[HSE06 on r²SCAN geometries] amorphous InZnO_x (In/Zn = 2/1), pristine (remark: such values missed their lab check; a learned potential made the glass): mean ¹⁷O QCC magnitude (C_Q, average of 8 quenched configurations) = 2.91 MHz, mean absolute C_Q(¹⁷O), min. of 8 quenched samples = 2.78 MHz, site-averaged absolute NQCC (C_Q) of O-17, maximum among 8 quenched structures = 3.11 MHz, 1σ configurational spread of the mean ¹⁷O quadrupole coupling magnitude C_Q among 8 quenched configurations = 0.11 MHz, mean magnitude of the ⁶⁷Zn nuclear quadrupole coupling constant C_Q, averaged over 8 quenched samples = 21.3 MHz, mean size of the quadrupole coupling C_Q of ⁶⁷Zn, lowest of 8 quenched samples = 20.1 MHz
[LAK on r²SCAN geometries] amorphous Ga2O3, 108 O atoms, defect-free, quenched sample 6 (remark: such values missed their lab check; a learned potential made the glass): mean absolute C_Q(¹⁷O) (all sites) = 4.84 MHz, average absolute nuclear quadrupole coupling constant (C_Q) of ¹⁷O for the 4 sites with 2-fold metal coordination = 4.89 MHz, average absolute nuclear quadrupole coupling constant (C_Q) of ¹⁷O for the 97 sites with 3-fold metal coordination = 5.00 MHz, average absolute nuclear quadrupole coupling constant (C_Q) of ¹⁷O for the 7 sites with 4-fold metal coordination = 2.55 MHz
[LAK on r²SCAN geometries] a-InGaZnO (In:Ga:Zn = 5:1:6), 90 O atoms, quenched, defect-free, sample ID 6 (remark: such values missed their lab check; a learned potential made the glass): mean absolute C_Q(¹⁷O) (all sites) = 2.73 MHz, average absolute nuclear quadrupole coupling constant (C_Q) of ¹⁷O for the 24 sites with 3-fold metal coordination = 3.76 MHz, average absolute nuclear quadrupole coupling constant (C_Q) of ¹⁷O for the 65 sites with 4-fold metal coordination = 2.35 MHz